First-principles data

formula	symmetry	method	result	experimental value
rhombohedral Lu2RhNi3	R-3m, rhombohedral	r2SCAN meta-GGA	density ρ 11.59 g/cc; average distance from each atom to its closest neighbor 2.633 Å; lattice parameter a 4.943 Å; cell length c 12.77 Å; average distance from the Rh site to its 6 nearest neighbors 2.562 Å	-
tetragonal CoAg5	P4/mmm, tetragonal	r2SCAN meta-GGA	density ρ 10.14 g/cc; average distance from each atom to its closest neighbor 2.784 Å; lattice parameter a 2.831 Å; cell length c 12.23 Å; average distance from the Ag site to its 12 nearest neighbors 2.865 Å	-
rhombohedral Mg2Zn3S2Se3	R3m, rhombohedral	r2SCAN meta-GGA	density ρ 3.987 g/cc; average distance from each atom to its closest neighbor 2.423 Å; lattice parameter a 4.000 Å; cell length c 49.21 Å; average distance from the Mg site to its 4 nearest neighbors 2.488 Å	-
Mn2GaC MAX phase	-	r2SCAN meta-GGA	density ρ 7.028 g/cc; average distance from each atom to its closest neighbor 2.151 Å; lattice parameter a 2.885 Å; cell length c 12.56 Å; average distance from the Mn site to its 3 nearest neighbors 1.985 Å	density = 6.96 g/cm³ (theoretical density from lattice parameters), a = 2.9, c = 12.55 Å